Simulation summary

monoclinic Sn₂Li₂KCsS₄ (Cm) | HSE06 hybrid DFT | cell volume per atom: 29.3 Å³ per atom